Calculated properties

- [Cu(OH)(H2O)] dissolved in water, linear, spin multiplicity 1: B3LYP-D4/C-PCM with 12 explicit outer waters average Cu–OH bond length 1.857 Å, average Cu–OH₂ bond length 1.907 Å, average hydrogen-bond number ⟨N_HB⟩ (donor: solute, acceptor: outer waters) 2.5, ⟨n_HB⟩ accepted from outer-shell waters 2